Calculated properties

DFT-PBEsol predicts that Va(Ge)⁰ (site 5 of 5) in Ge5Si7Sn4 (P3m1, No. 156) (48-atom cell) has a computed gap between filled and empty levels of 0.000 eV.
CAM-B3LYP predicts that Co(Ta) in trirutile O6Ta2V (1 in 8) (remark: not the ground state) has a computed gap between filled and empty levels of 4.301 eV, a net spin moment of the cell of 12 μB and a largest spin moment on one atom of 2.681 μB.
r2SCAN+D3(BJ) gives S(Br) (site 1 of 2) in BrCl3Sb (P1, No. 1) (1 in 6) (remark: doubtful) a computed gap between filled and empty levels of 1.151 eV.
DFT-PBEsol predicts that N(O) (site 3 of 6) in AlInMg3O6 (R3m, No. 160) (1 in 18) has a computed gap between filled and empty levels of 1.094 eV.
r2SCAN+rVV10 gives Br(O) in dreyerite (bismuth vanadate) (1 in 24) a computed gap between filled and empty levels of 0.862 eV.
DFT (LDA) gives Va(F)⁰ in K2NiF6 (potassium hexafluoronickelate(IV)) (Fm-3m, No. 225) (36-atom cell) a computed gap between filled and empty levels of 0.468 eV.
vdW-DF2 gives P(Se) (next to 2 Cd and 2 Hg) in Cd2HgSe2Te (Cm, No. 8) (1 in 12) a computed gap between filled and empty levels of 0.000 eV.
DFT (LDA) predicts that Te(Ag) in 3R-silver indium oxide (25% Te) (remark: doubtful: the cells may be in different spin or electronic states, so their differences needn't come from the stated change) has a computed gap between filled and empty levels of 0.000 eV.
HSE06+D3(BJ) predicts that Bi(Sn) (site 4 of 7) in MgO8Sn7 (I4mm, No. 107) (1 in 14) has a computed gap between filled and empty levels of 0.000 eV.
HSE06+D3(BJ) gives Ge substituting for Bi in Sr3Bi2Se6 (R-3m) (1 in 6) a computed gap between filled and empty levels of 0.701 eV, a net spin moment of the cell of 1 μB and a largest spin moment on one atom of 0.219 μB.
BEEF-vdW gives BaCu3O4 (Cmmm) (remark: doubtful: the run may have ended in a false, metastable or unconverged electronic or spin state) a computed gap between filled and empty levels of 0.000 eV.
DFT-PBEsol predicts that Bi(Te) (site 2 of 3) in Cd8Se3Te5 (Cm, No. 8) (1 in 10) has a computed gap between filled and empty levels of 0.000 eV.
DFT-HSE06 gives a neutral O vacancy (site 3 of 8) in SrUSe2O8 (P-1) (24-atom cell) a computed gap between filled and empty levels of 2.211 eV.
DFT-HSE06 gives Va(Al)⁰ (site 4 of 5) in Al5Ga2Sb7 (R3m, No. 160) (42-atom cell) a computed gap between filled and empty levels of 0.000 eV.
DFT-HSE06 predicts that Lu substituting for Mo in 2H-MoTe2 (P63/mmc) (1 in 8) has a computed gap between filled and empty levels of 0.000 eV.
DFT (LDA) gives a neutral Sn interstitial in Cs2SnHgBr6 (Fm-3m) (40-atom cell) (remark: doubtful: the moment doesn't fit the electron count, so bands are partly filled on this k-mesh) a computed gap between filled and empty levels of 0.000 eV.
DFT-PBEsol gives N(O) (site 3 of 3) in BaI2O6 (C2/c, No. 15) (1 in 24) a computed gap between filled and empty levels of 0.582 eV.
DFT-HSE06 predicts that Ta(Ti) in C5Si3Ti2 (I-4m2, No. 119) (1 in 10) has a computed gap between filled and empty levels of 0.000 eV.
TASK gives Y(Ca) in cubic calcium metasilicate perovskite (Pm-3m, No. 221) (25% Y) a computed gap between filled and empty levels of 0.000 eV.
DFT (LDA) predicts that Va(Ge)⁰ (next to 4 Ge) in Ge4Si (I4_1/amd, No. 141) (50-atom cell) has a computed gap between filled and empty levels of 0.000 eV.
DFT-HSE06 predicts that Va(Ir)⁰ in Fr4IrO4 (C2/m, No. 12) (36-atom cell) (remark: not the ground state) has a computed gap between filled and empty levels of 0.143 eV, a net spin moment of the cell of 9 μB and a largest spin moment on one atom of 1.347 μB.
TASK predicts that Va(Y)⁰ (site 2 of 2) in Al3In3N8Y2 (P-4, No. 81) (32-atom cell) has a computed gap between filled and empty levels of 0.033 eV.
r2SCAN+rVV10 predicts that Hg(Ag) in AgAl2LiSe4 (I-42m, No. 121) (1 in 5) (remark: doubtful: a missing or small moment may come from starting with too little spin, or none) has a computed gap between filled and empty levels of 0.000 eV.
DFT-HSE06 gives a neutral S vacancy in a sheet of Ni2Se3S (36-atom cell) a computed gap between filled and empty levels of 0.000 eV.